First-principles data

We ran harmonic transition-state theory on rev-vdW-DF2 on *SiI3N(CH3)2 → *SiI2N(CH3)2 + *I on t-MoSi2(112) (tetragonal phase, Si-terminated) (remark: this method missed its lab check on barriers) and found that its log₁₀ of the forward rate constant kf (s⁻¹) at 200 °C is 10.7, its log₁₀ of the forward rate constant kf (s⁻¹) at 300 °C is 11.1, its log₁₀ of the forward rate constant kf (s⁻¹) at 400 °C is 11.3, its lg(k_rev/s⁻¹) at 300 °C, site-normalised, unit coverages is -3.5 and its log10 of the reactive sticking coefficient at 300 °C is 0.0.

When the gas-phase dissociation GeMe2F2⁻ → GeMeF2 + CH3⁻ is calculated with ωB97M-V//ωB97X-D3(BJ) (remark: not checked against measurements; the ion is at best metastable; a dipole-bound anion wouldn't show in this basis), the energy of dissociation at 0 K is 3.22 eV.